{"compound": "reaction Ir(EtCp)(cod)(g) + 15 NH3(g) → Ir(s) + 15 HCN(g) + 51/2 H2(g)", "system": "cod: 1,5-cyclooctadiene", "method": "ωB97M(2) with measured sublimation enthalpies", "remark": "the same calculation in ωB97M-V missed its lab check", "ΔrH(298 K) [eV]": 27.64}
{"compound": "IrAl", "space_group": "Pm-3m", "system": "suspended (110)-oriented film, 2.96 nm in thickness,, 14 monolayers, 300 K, transport along [1-10]", "method": "PBEsol on rescaled r²SCAN geometries", "remark": "not checked against measurements", "ballistic conductance per unit width at E − EF = -0.2 eV [G₀/nm]": 11.5, "ballistic conductance per unit width at E − EF = -0.1 eV [G₀/nm]": 10.9, "ballistic conductance per unit width at E − EF = +0.1 eV [G₀/nm]": 10.5, "ballistic conductance per unit width at E − EF = +0.2 eV [G₀/nm]": 11.9}
{"compound": "gas-phase dissociative electron attachment e⁻ + ZnCl2(NCMe) → ZnCl(NCMe)⁻ (as loosely held pieces) + Cl", "system": "NCMe: acetonitrile", "method": "ωB97M-V//ωB97X-D3(BJ)", "remark": "not checked against measurements", "minimum energy thermochemically required for the reaction at 0 K [eV]": 2.37}
{"compound": "SrAuCd", "space_group": "Pnma", "system": "structure optimized with r2SCAN, axes chosen so that c > a > b", "method": "HSE06 + Boltzmann transport with a constant relaxation time", "remark": "the same calculation in r2SCAN missed its lab check on Hall coefficients for a constant mean free path", "low-field Hall coefficient R0 for H ∥ a at T = 295 K [×10⁻¹⁰ m³/C]": 5.00, "weak-field ordinary Hall coefficient at 295 K with the magnetic field along the b axis [×10⁻¹⁰ m³/C]": -2.92, "weak-field ordinary Hall constant at 295 K for a c-axis field (positive if hole-like) [×10⁻¹⁰ m³/C]": 0.545, "direction-averaged initial slope dρ_H/dB of the ordinary Hall resistivity at 295 K (negative if electron-like) [×10⁻¹⁰ m³/C]": 0.875}
{"compound": "carborundum", "space_group": "P6_3mc", "system": "single Shockley stacking fault (1SSF) (4,2) on the (0001) plane, 6H structure, Zhdanov numbers read going to the Si-terminated face, 10×10²⁰ conduction electrons per cubic centimetre", "method": "HSE06 on r²SCAN geometries", "remark": "not checked against measurements; the cell has little or no gap", "fault energy per unit area [mJ/m²]": -26.7}
{"compound": "monoclinic ZrO2", "space_group": "P21/c", "system": "La on Zr's site, charge +1, spin 1, about C1 symmetry, nucleus: O with 3 Zr at 2.09 to 2.28 Å and 1 O at 2.29 Å, 2.29 Å from the atom with the most spin", "method": "PBEsol on HSE06 geometries", "remark": "a lower, rearranged state exists", "¹⁷O A_iso [MHz]": -15.8, "anisotropic part b of the ¹⁷O hyperfine interaction (A∥ = a_iso + 2b) [MHz]": -28.6, "¹⁷O quadrupole coupling constant [MHz]": -5.81, "net unpaired spin inside the atomic Voronoi polyhedron [electrons]": 0.376}
{"compound": "clean Ru(0001)", "system": "surface Ru atom (bonded to 9 Ru, and to O and C of the adsorbate; level with the adsorbate-free surface's top heavy atom; one of 2 alike) beside reacted tricarbonyl(1,3-cyclohexadiene)ruthenium (split into C8H8O2Ru (on Ru) and CO (on Ru)), adsorbate coverage of 0.99 per nm²", "method": "PBEsol ΔSCF on r²SCAN+rVV10 geometries", "remark": "its lab check passed, but had no case like this; other products may be lower", "Fermi-referenced Ru 3d5/2 XPS binding energy calibrated to a single measured peak [eV]": 279.84, "Ru 3d5/2 binding energy shift relative to the substrate peak [eV]": -0.15}
{"compound": "the reaction RhO(EtCp)* → RhO* + (EtCp)* on Rh(211)", "method": "optB88-vdW//rev-vdW-DF2", "remark": "this method puts whole depositions too far uphill; a bond is so stretched that an adsorbate may be little more than its pieces", "ΔEr (each adsorbed species calculated separately) [eV]": -0.08}
{"compound": "elementary step SiBrCl* + * → SiBr* + Cl* on Mo3Si(110) with Si termination", "method": "rev-vdW-DF2", "remark": "not checked against measurements", "ΔEr (each adsorbed species calculated separately) [eV]": 0.06}
{"compound": "hydroxylated α-Al2O3(1-102), with 4.1 terminal OH and 4.1 bridging OH per nm²", "system": "reaction O-H* + HfCl4 → O-HfCl3* + HCl (first ligand exchange), lateral cell area of 1.22 nm²", "method": "r²SCAN+rVV10", "remark": "this method missed its lab check on barriers", "activation barrier relative to an intermediate [eV]": 1.70, "transition-state energy relative to the separated reactants [eV]": -2.09, "reverse activation barrier with an intermediate as starting state [eV]": 1.69, "maximum uphill energy along the full pathway through desorption, from any state to any later one [eV]": 1.89}
{"compound": "clean (10-10) surface of AlN", "system": "reaction Ge (adatom) + Al (top layer) → Ge (top layer) + Al (adatom) (an adatom's exchange into the top layer), lateral cell area of 1.23 nm²", "method": "rev-vdW-DF2//r²SCAN+rVV10", "remark": "not checked against measurements", "reaction energy [eV]": 1.16}
{"compound": "interstitially incorporated Si in amorphous TiN", "system": "relaxation started from the biggest holes in the network, averaged over sites", "method": "DFT (r2SCAN)", "remark": "not checked against measurements; a learned potential made the glass; the glass settled further at some sites", "incorporation energy with respect to bulk Si [eV]": 0.56}
{"compound": "In2O3 in the amorphous state", "system": "O atom (neighbours In at 2.12 Å (which has 5 O), In at 2.15 Å (5 O), In at 2.24 Å (4 O), In at 2.43 Å (5 O); 2.59 Å from the defect) at interstitial H (charge -1; as H on metal; nearest metals In at 1.9 Å, In at 1.9 Å, In at 2.6 Å, In at 2.6 Å and In at 3.8 Å)", "method": "DFT (r2SCAN)", "remark": "not checked against measurements; a learned potential made the glass; usually not the lowest form at this charge; without the cell's charged background, about 0.2 eV higher per unit of positive charge; with the core hole its sign may differ", "O 1s XPS binding energy shift (initial-state approximation) referenced to the mean of all O sites in the defect-free film [eV]": 0.09, "O 1s binding energy shift in the initial-state approximation, relative to the same atom without the defect [eV]": -0.36}
{"compound": "Mo", "space_group": "Im-3m", "system": "free-standing 0.63 nm thick (100) film, 4 atomic layers, with 10.1 Cl atoms/nm² adsorbed in an ordered layer on the top face, 300 K, current along [011]", "method": "DFT (r2SCAN)", "remark": "not checked against measurements; the adsorbed atoms are so close that they probably repel and overlap; for the clean film: magnetic here, unlike the bulk, perhaps spuriously; for the clean film: functionals differ widely on its moments", "ballistic conductance relative to the clean film along the same crystal direction": 0.593}
{"compound": "isolated Cd⁰–Xe⁰ atom pair", "system": "pair energy minus the sum of the isolated-atom energies, lowest state found", "method": "scalar-relativistic Hartree-Fock", "remark": "not checked against measurements", "potential energy of interaction with the atoms 1.4 Å apart [eV]": 60.17, "potential energy of interaction with the atoms 1.5 Å apart [eV]": 42.16, "potential energy of interaction with the atoms 1.6 Å apart [eV]": 30.02, "potential energy of interaction with the atoms 1.8 Å apart [eV]": 15.80, "potential energy of interaction with the atoms 2 Å apart [eV]": 8.703, "potential energy of interaction with the atoms 2.2 Å apart [eV]": 5.016}
{"compound": "amorphous InGaZnO4 (cooled at 3 K/ps)", "system": "Ga atom (with a share of the trapped electrons; neighbours O at 1.88, 1.89 and 1.92 Å; nearest metal Ga at 2.60 Å; 1.68 Å from the defect) at an O vacancy holding one H (charge -1; as H on metal; the missing O was bonded to 1 In, 1 Ga and 2 Zn; nearest metals Ga at 1.2 Å, Ga at 1.7 Å, Ga at 2.8 Å, Zn at 3.0 Å and In at 3.3 Å)", "method": "HSE06 ΔSCF on r²SCAN geometries", "remark": "not checked against measurements; a learned potential made the glass; it may ionize in a larger cell; metals trap two of the electrons, and in HSE06 such forms are almost never as stable as charge +1; without the cell's charged background, about 0.2 eV higher per unit of positive charge", "Ga 2p XPS binding energy shift vs. the mean over Ga atoms in the defect-free film [eV]": -1.01}